Calculated properties

Formula  Symmetry  Functional  Net magnetic moment [μB per atom]
half-Heusler LiZnAs  F-43m  r2SCAN+rVV10  0.00
orthorhombic lithium amide  P2₁2₁2, No. 18  vdW-DF3-opt2  0.00
orthorhombic NiPd₃AuCdAl₃  Amm2, No. 38  r2SCAN  0.00
orthorhombic Pt₃Ge₂  Ibam, No. 72  r2SCAN  0.00
hexagonal Ta₂NbB₆  P6/mmm, No. 191  PBEsol  0.00
CsBa6TiRu4O18  P3m1  r2SCAN+rVV10  0.00
rhombohedral TaSe  R3̄m, No. 166  r2SCAN+rVV10  0.00
trigonal Ta₉Au₈C₆  P3̄, No. 147  r2SCAN  0.00
tetragonal NbRh₅Se  P4/mmm, No. 123  r2SCAN  0.00
orthorhombic gadolinium oxycarbonate  Pbcn, No. 60  r2SCAN  0.00
orthorhombic Li₃NiFeSc₃O₈  C222, No. 21  r2SCAN+U  0.00
tetragonal KMgSb  P4/nmm, No. 129  r2SCAN  0.00